Simulation summary

According to r2SCAN+rVV10, Li3YBr6 [C2/c] has an electron effective mass of 1.50 electron masses.